First-principles data

r²SCAN+rVV10 shifted to the HSE06 gap gives BaMgHgCl$_6$ (#149) an onset of direct absorption at 1 per μm of 4.55 eV, a calculated onset above band gap of 0.31 eV, an onset of direct absorption at 10 per μm of 5.14 eV, a direct absorption at 589 nm of 0.00 per μm and an efficiency of an ideal solar cell 0.5 μm thick by direct absorption of 0.0 %.